Simulation summary

* amorphous indium-zinc oxide (1:3 In:Zn), nearest metal to an H on metal at an O vacancy holding two H (charge 0): LAK on r2SCAN geometries (remark: such values missed their lab check; a learned potential made the glass; some sites include a lasting rearrangement of the glass) zinc-67 quadrupolar coupling magnitude C_Q averaged across 11 sites where the atom is zinc 18.1 MHz, ⁶⁷Zn C_Q magnitude (min of 11 Zn sites) 8.4 MHz, largest absolute ⁶⁷Zn NQCC (C_Q) of 11 sites with Zn in that position 31.0 MHz, variability (1 SD) in the magnitude of the ⁶⁷Zn QCC (C_Q) across 11 Zn-occupied sites 5.8 MHz
* LaAlO3 in the amorphous state, reaction Al-O + CH3OH → Al-OCH3 + H-O of one molecule with one Al-O bond, for one 1.72 Å Al–O bond chosen for a low-energy transition state, attacked Al bonded to 4 O, leaving O bonded to 1 Al and 2 La at 103° and 143° to that bond: rev-vdW-DF2 on r2SCAN+rVV10 geometries (remark: the same calculation in r2SCAN+rVV10 missed its lab check on reaction energies; a learned potential made the glass; other bonds change too; the search is unsure in glasses with a metal; the attacked bond doesn't fully break) overall reaction energy from the free gas molecule and guest-free glass to the product (negative if downhill) 0.68 eV
* the second intermediate in the aqueous cleavage of the Si-N bond of Si(NH2)3-NH2 (a cluster model of silicon nitride) by H3PO4, 4 further explicit waters, etchant at 1 mol/L, associative path; at this point: adduct: ωB97M-V/SMD//B3LYP-D4 Si-N WBO (bond to leaving group) 0.71, IAO charge on the central Si atom 1.74 e, net atomic charge of the leaving N from IAO population analysis -1.00 e, Wiberg bond order of the new Si–O bond 0.72
* β-Si3N4 (P63/m), Ir on Si's site, charge 0, spin 1/2, about Cs symmetry, nucleus: Si with 4 N at 1.71 to 1.76 Å, 2.97 Å from the atom with the most spin, mean of 2 alike: PBEsol on HSE06 geometries atomic spin population (Voronoi partitioning) 0.007 electrons
* SiH3N(CH3)2 adsorbed on Si-terminated C54-TiSi2(111) precovered with 3.7 N(CH3)2 per nm², 1.36 nm² cell: rev-vdW-DF2 (remark: this method missed its lab check on clean surfaces; an adsorbed state may be short-lived; it may split as it lands; it binds differently on the clean surface) adsorption energy penalty vs. the clean surface (positive = weaker binding) 0.63 eV
* quartz (SiO2) (#154), sulfur-tin pair (S_O–Sn_Si), charge +3, spin 1/2, about C1 symmetry, nucleus: S with 2 O at 1.55 Å, part of the defect and with the most spin: DD-PBE0 on HSE06 geometries (remark: the isotropic part lacks core polarization) A_iso(³³S) 62.2 MHz, ³³S anisotropic hf interaction constant b (A_parallel = a_iso + 2b) 86.6 MHz
* GaN(0001), with NH2 on three in four of the top Ga atoms and NH3 on the rest, after replacing 2.9 NH2 per nm² by Br, reaction NH2(surface) + 1/2 Br2(g) → Br(surface) + 1/2 N2(g) + H2(g), 1.05 nm² cell: HSE06//r2SCAN+rVV10 (remark: not checked against measurements; a rebuilt layer, which a real surface needn't reach; the polar slab has an unscreened field) mean reaction energy between zero coverage and this coverage -0.63 eV
* amorphous HfO2 at zero adsorbate coverage, ligand transfer O* + BBr3 → O-BBr2* + Br*, which hands Br to a top Hf atom (originally bonded to 5 O), surface area of 1.19 nm² per cell: r2SCAN+rVV10 (remark: not checked against measurements; no saddle was found; one patch of a glass that a learned potential made; the barrier from the intact adsorbed state is unknown) activation barrier relative to the initial state 0.00 eV
* amorphous indium-gallium oxide (1:5 In:Ga), Ga atom (neighbours O at 1.78, 1.79 and 1.87 Å; nearest metal Ga at 2.73 Å; 1.78 Å from the defect) at an O vacancy with one H 3.9 Å away (charge 0; as H on metal; the missing O was bonded to 1 In and 2 Ga; the metals nearest to the vacant site are Ga at 1.8 Å, In at 1.8 Å, Ga at 2.3 Å, In at 3.3 Å and Ga at 3.5 Å): HSE06 on r2SCAN geometries (remark: a learned potential made the glass; this form is never the stable one in HSE06) atomic s spin population ρs in the PAW sphere 0.023 electrons, p-orbital spin population in the atom's PAW sphere 0.052 electrons, d-orbital spin population in the atom's PAW sphere 0.018 electrons
* InAlP2 (P-4m2), Pt on Al's site: r2SCAN with HSE06 band edges (remark: spin-orbit coupling matters here, and is left out; less sure for a partly filled d or f shell; a charge may not be stable) (2+/1+) thermodynamic transition level above the valence band edge 0.01 eV, (2+/1+) thermodynamic transition level below the conduction band edge 2.26 eV
* p(2×2)-O/Ir(111) (0.25 ML, fcc hollow), Si atom (bonded to 3 H and N) of intact adsorbed SiH3(NEt2), coverage 0.98 × 10¹⁴ cm⁻²: PBEsol ΔSCF on r2SCAN+rVV10 geometries (remark: its lab check passed, but had no case like this; at best metastable, as a reacted form is lower) Si 2p3/2 BE (vs. EF, one-point calibration to experiment) 100.64 eV
* reaction Ru(C6H6)(chd)* → Ru(C6H6)* + chd* on Ru(0001) precovered with 3.8 NH per nm², 1.59 nm² cell, chd: 1,3-cyclohexadiene: RPBE//rev-vdW-DF2 (remark: only an estimate, as no saddle converged) ETS − E(gas-phase reactant) 5.83 eV
* amorphous Ga-Zn oxide (Ga:Zn = 1:1), Zn atom (bonded to 4 O; 2.87 Å from the defect) at interstitial H (charge -1; as H on metal; nearest metals Ga at 1.5 Å, Zn at 2.1 Å, Ga at 2.7 Å, Zn at 2.9 Å and Ga at 3.1 Å): LAK on r2SCAN geometries (remark: such values missed their lab check; a learned potential made the glass; usually not the lowest form at this charge; includes a lasting rearrangement of the glass) ⁶⁷Zn quadrupole coupling C_Q (eQV_zz/h) 20.7 MHz
* the gas-phase ligand exchange NiCl2 + SiH2Cl2 → NiHCl + SiHCl3: CCSD(T)//ωB97X-D3(BJ) (remark: not checked against measurements; a large T1 diagnostic) 298 K reaction enthalpy 56.1 kJ/mol
* Zn2SiO4 in the amorphous state, reaction Zn-O + NH3 → Zn-NH2 + H-O of one molecule with one Zn-O bond, at one 3.35 Å bond picked for a low transition state, with the attacked Zn bonded to 3 O, and the leaving O to 1 Si and 2 Zn at angles of 65°, 113° and 139° to the bond, before the molecule comes: r2SCAN+rVV10 (remark: a learned potential made the glass) QTAIM charge of the attacked Zn center 1.32 e, Bader charge on the leaving O atom -1.47 e
* alpha-Ge, substitutional mercury atom, at the measured lattice, charge 0, spin 1, about C3v symmetry, nucleus: Ge with 4 Ge at 2.43 to 2.46 Å, 3.99 Å from the atom with the most spin, mean of 3 alike: PBEsol on HSE06 geometries (remark: the ground state is unsure; probably depends on the cell's size; sensitive to the k-mesh; the isotropic part lacks core polarization) ⁷³Ge isotropic HF parameter a -0.90 MHz, ⁷³Ge axial hyperfine parameter b (defined by A∥ = a + 2b) -0.40 MHz
* transition state of the gas-phase abstraction MoH2(EtCp)2 + CH3 → MoH2(cyclo[C(CHCH3)CHCHCHCH])(EtCp) + CH4, reaction path with spin multiplicity 2: ωB97X-D3(BJ) modulus of the imaginary frequency ω‡ 1754 cm^-1, q_Hirshfeld (first reactant fragment) 0.02 e, sum of atomic spin populations over the first reactant 0.47
* single Au adatom on single-layer WSe2 with its in-plane lattice constant expanded by 3% in both directions: transition-state theory on PBEsol with r2SCAN+rVV10's prefactor (remark: the same calculation in r2SCAN+rVV10 missed its lab check on barriers; only a scale, as the barrier is under 3 kT) single-path hopping rate in the most favourable direction at 250 °C 4.2e+10 s⁻¹, single-path hopping rate in the most favourable direction at 400 °C 7e+10 s⁻¹
* perovskite BaTiO3 with 2 Ca for Ba and 2 Zr for Ti in 8 formula units, one quasi-random cell, stress-free, space group Cm, pseudocubic axes a ≤ b ≤ c: PBEsol on r2SCAN+rVV10 geometries (remark: not checked against measurements; its symmetry isn't settled) average Born effective charge of O along the a axis -2.98 e, mean Born effective charge Z*bb of O -2.98 e, mean Born effective charge Z*cc of O -2.71 e
* gaseous MoCl(OMe), name: chloro(methoxo)molybdenum: binary-encounter-Bethe (BEB) theory on G0W0 levels//ωB97X-D3(BJ) (remark: not checked against measurements) maximum total electron-impact ionization cross section 14.3 Å², electron kinetic energy at the ionisation cross-section peak (E_peak) 72 eV
* the aqueous cleavage of the Si-N bond of Si(OH)3-NHSiF3 (a cluster model of silicon nitride) by OH⁻, 3 further explicit waters, etchant at 1 mol/L, associative path: ωB97M-V/SMD//B3LYP-D4 (remark: this method missed its lab check; ωB97M-V's Si-N barriers are far below those from measured etch rates) overall free-energy barrier ΔG‡ (25 °C, largest climb from the reactants or any earlier minimum) 58.7 kJ/mol, log10 of the pseudo-first-order Eyring rate constant per bond in s⁻¹ at 25 °C and 1 mol/L etchant 2.5, log_10 of the per-bond second-order Eyring rate constant (M⁻¹ s⁻¹) at 25 °C in the dilute limit 6.5
* the transition state of the gas-phase oxidative addition Mo(CH2CHCHCH2)2 + Si2H6 → Mo(CH2CHCHCH2)2(SiH3)2, triplet path: ωB97X-D3(BJ) interatomic distance of the Si–Si bond undergoing cleavage 2.46 Å, Mayer bond order (MBO) of the Si–Si bond being broken 0.66, Mo···Si distance, shorter forming bond 2.48 Å, MBO of the shorter forming Mo···Si bond at the TS 0.68, r(Mo–Si) of the longer forming bond 3.05 Å, Mo–Si Mayer BO, longer forming bond 0.23
* F at the Σ5(001) twist GB in fcc Cu, Cu-site substitution, solute areal density 1.56 nm⁻²: r2SCAN + Landauer transport (remark: this method missed its lab check on pure metals' clean boundaries; may not be converged) excess specific resistance relative to the clean boundary 0.092 fΩ m², RA product 0.250 fΩ m², average reflection probability R 21.7 %, area-normalised Landauer conductance, G/A 0.8667 ×10¹⁵ S/m²
* amorphous oxide with a metal composition of In:Ga:Zn = 1:3:6, O atom (bonded to 1 Ga and 2 Zn; 3.30 Å from the defect) at an O vacancy (charge 0; the missing O was bonded to 1 Ga and 3 Zn; nearest metals Ga at 1.6 Å, Zn at 1.7 Å, Zn at 1.8 Å, Zn at 2.7 Å and Zn at 3.0 Å): r²SCAN (remark: not checked against measurements; a learned potential made the glass; with the core hole its sign may differ) initial-state ΔBE(O 1s) vs. the O mean in the defect-free film -0.28 eV, defect-induced initial-state shift in the O 1s binding energy of the same atom -0.04 eV
* Cl-covered Ge(001)-2×1, reaction SiH2(g) + Cl* → SiH2Cl* (insertion in a surface bond) at a surface Sn atom next to Ge, 2.56 nm² cell: HSE06-D3(BJ)//r2SCAN+rVV10 (remark: not checked against measurements; a lower path may exist; a structure isn't fully relaxed) ΔETS with reactants at infinite separation as reference -1.66 eV
* hydroxylated w-ZnO(0001) with a bridging OH coverage of 5.6 nm⁻², surface Zn atom (bonded to 3 O, and to N of the adsorbate; 1.2 Å below the adsorbate-free surface's top heavy atom; one of 2 alike) beside the adsorbed product of the step OH* + NH3 → NH2* + H2O, coverage 0.92 × 10¹⁴ cm⁻²: r2SCAN ΔSCF on r2SCAN+rVV10 geometries (remark: the slab has an unscreened polarization field; the slab's own field lowers the top's lines by roughly 0.2 eV against the substrate's; its calibration, in a metal, may not carry over; the product may have lower forms) BE(Zn 2p3/2) relative to E_vac of the surface prior to adsorption (single-line experimental calibration) 1024.19 eV
* theta-Al2O3, sulfur interstitial defect, at the global minimum of its migration energy profile: r²SCAN (remark: not checked against measurements) relaxation volume ΔV_rel of the -2 charge state, Fermi energy at the valence band edge 18.6 Å³, relaxation volume for q = -2, EF at the CBM 4.2 Å³
* bixbyite In2O3, sodium incorporated on the indium sublattice, In site type: 6 × O at mean 2.19 Å, spin polarization 1 μB at q = +1 and 0 μB at q = 0: HSE06 (remark: the same atoms are lower as another defect; such energies were too low in their lab check) vertical transition energy for radiative electron capture, initial charge state +1 1.01 eV
* amorphous oxide with a metal composition of In:Ga:Zn = 5:1:3, O atom (neighbours Ga at 1.82 Å (which has 3 O), Ga at 1.83 Å (4 O), Zn at 2.08 Å (5 O); 3.19 Å from the defect) at an O vacancy holding one H (charge 0; as H on metal; the missing O was bonded to 1 Ga and 2 Zn; nearest metals Zn at 1.6 Å, Zn at 2.0 Å, Ga at 2.3 Å, In at 3.1 Å and Ga at 3.4 Å): r²SCAN (remark: not checked against measurements; a learned potential made the glass; it may ionize in a larger cell; this form is never the stable one in HSE06) isotropic component of the ¹⁷O hyperfine tensor -54.9 MHz, ¹⁷O hyperfine principal value (smallest in magnitude) -46.4 MHz, intermediate-magnitude ¹⁷O A-tensor principal component -46.6 MHz, ¹⁷O hyperfine tensor eigenvalue of greatest magnitude -71.7 MHz
* polar orthorhombic ZrO2 (space group Pca2_1) with 6.25% of the cations replaced by Sc and 3.12% by W, unstressed, one Zr29Sc2WO64 SQS, uniform polarization inversion, polar → tetragonal → reversed polar: r2SCAN+rVV10 cell volume per cation at the saddle point 33.91 Å³, calculated VBM–CBM gap (at the transition state) 3.2 eV
* gas-phase conversion of AlF3 to Al(CH3CH2O)F2 via protonolysis by CH3CH2OH with release of HF: CCSD(T)//ωB97X-D3(BJ) 298 K reaction enthalpy 42.2 kJ/mol
* cubic Y2O3 (#206), aluminum-aluminum pair (Al_Y–Al_Y), lowest-energy configuration for each charge state: HSE06 (remark: not checked against measurements) relaxation volume ΔV_rel of the -1 charge state, Fermi energy at the valence band edge -19.3 Å³, relaxation volume for q = -1, EF at the CBM -23.9 Å³